First-principles data

Formula & Case & Theory & Remark & Electron affinity [eV] \\
\hline
Sc₃BiSe₂Te₃S & two-dimensional crystal & DFT (PBE) & doubtful & 5.00 \\